DFT results

compound; system; theory; remark; result
otherwise H-passivated Si(110) surface; reaction I* + H* → HI(g) (recombinative desorption) at two bonded surface atoms (Si-I and Si-H), cell cross-section 1.25 nm² parallel to the surface; transition-state theory on rev-vdW-DF2//r2SCAN+rVV10; "r2SCAN+rVV10 missed its lab check on barriers; the products lie above the transition state"; "log10 of the rate constant of crossing the barrier in s⁻¹ (400 °C) -5.6; log10 of the rate constant of crossing the barrier in s⁻¹ (600 °C) -1.0; log10 of the rate constant of crossing the barrier in s⁻¹ (800 °C) 1.9; log10 of the rate constant of crossing the barrier in s⁻¹ (1000 °C) 3.9"
hydroxylated α-quartz SiO2(0001) with 9.7 geminal silanols per nm²; etch step (*O)2Si(OH)2 + HI(g) → (*O)2SiI(OH) + H2O(g) (HI replacing OH), simulation cell with a 1.44 nm² cross-section parallel to the surface; ωB97M-V//r2SCAN+rVV10; "r2SCAN+rVV10 missed its lab check on barriers; a higher saddle may lie on the way; the saddle covers only a later part of the step"; "activation barrier (from the adsorbed state) 1.20 eV; transition-state energy (relative to the separated reactants) 0.95 eV; overall barrier (largest rise from any state to a later one, desorption included) 1.20 eV"
gaseous HfI(NMe2)2⁻; singlet, anion of: bis(dimethylamido)iodohafnium; ωB97X-D3(BJ); -; "Hf-I distance 2.776 Å; Hf-N distance (center to ligand) 2.056 Å; smallest I-Hf-N angle 123 degrees; largest I-Hf-N angle 132 degrees; N-Hf-N angle 104 degrees"
a-InGaZnO (In:Ga:Zn = 4:2:3); "O atom (bonded to 1 Ga and 3 Zn; 3.93 Å from the defect) at an O vacancy holding two H (charge +2; as one H on metal and a hydroxyl; the missing O was bonded to 2 In and 2 Ga; nearest metals Ga at 1.8 Å, Ga at 2.2 Å, In at 2.4 Å, In at 2.5 Å and Zn at 3.5 Å)"; HSE06 on r2SCAN geometries; "such values missed their lab check; a learned potential made the glass"; quadrupole coupling C_Q of ¹⁷O 4.43 MHz